Simulation summary

r2SCAN+rVV10 gives BiIO4 (C2/m) a total magnetic moment per atom of 0.00 μB per atom. DFT (PBE) predicts that RbICl (C2/m) has a total magnetic moment per atom of 0.00 μB per atom.